Calculated properties

According to hybrid DFT (HSE06), Si on Ga's site with added H near the interface of Al2SiO5 on GaN(0001) (3.5 Å into the GaN from interface 1, the Ga face, (0001), of GaN against Al2SiO5) (remark: one site in one model; the passivant doesn't stay bonded at the defect; this method missed its lab check) has an isotropic 1H hyperfine splitting constant of the atom bearing the most spin density, in the +1 charge state of 1159.5 MHz.
At the hybrid DFT (HSE06) level, interstitial H in the near-interface region of a pseudomorphic Al₀.₅Ga₀.₅N/GaN(0001) heterostructure (5.1 Å into the GaN from interface 2, the N face, (000-1), of GaN against Al0.5Ga0.5N, bonded to 1 N at charge +1, bonded to 3 Ga at charge -1) (remark: one site in one model; this method missed its lab check) shows an isotropic 1H hyperfine splitting constant of the atom bearing the most spin density, in the 0 charge state of 1198.4 MHz.
At the hybrid DFT (HSE06) level, H interstitial adjacent to the In-terminated InP(001)/Al₂O₃ interface (4.4 Å into the amorphous Al2O3 from interface 1, the upper cation-terminated (001) face of InP against Al2O3, bonded to 1 O at charge +1, bonded to 2 Al at charge -1) (remark: one site in one model; this method missed its lab check) shows an isotropic 1H hyperfine splitting constant of the atom bearing the most spin density, in the 0 charge state of 1438.6 MHz.